Task: estimate the GGA-PBEsol result for monoclinic In₂CuSnAu₂ (#5).
Answer: density ρ 11.22 g/cm^3, mean nearest-neighbour distance 2.751 Å, unit-cell edge length a 9.659 Å, lattice parameter b 5.248 Å, c-axis lattice parameter 5.191 Å and conventional unit cell angle β 115.0 deg

Q: What does r²SCAN give for monoclinic NbMg₂O₃ (#12)?
A: The density ρ is 5.255 g/cm^3, the mean nearest-neighbour distance is 2.069 Å, the unit-cell edge length a is 5.234 Å, the lattice parameter b is 9.506 Å, the c-axis lattice parameter is 2.885 Å and the conventional unit cell angle β is 123.4 deg.

Q: What does r²SCAN give for tetragonal NiTiSb (#129)?
A: The density ρ is 7.613 g/cm^3, the mean nearest-neighbour distance is 2.618 Å, the unit-cell edge length a is 4.013 Å, the c-axis lattice parameter is 6.186 Å and the average Ni-site bond length (12 nearest neighbors) is 2.708 Å.

Q: What does r²SCAN give for monoclinic WBaAs₃ (#12)?
A: The density ρ is 6.245 g/cm^3, the mean nearest-neighbour distance is 2.603 Å, the unit-cell edge length a is 17.09 Å, the lattice parameter b is 4.594 Å, the c-axis lattice parameter is 7.477 Å and the conventional unit cell angle β is 98.38 deg.